Simulation summary

* Ni at a Σ = 7 (321)[-111] symmetric tilt boundary in BCC Mo, A = 0.93 nm² per solute: RPBE (remark: the same calculation in r2SCAN missed its lab check) minimum segregation energy over all sites, relative to a substitutional site in bulk Mo (negative if bound) -1.17 eV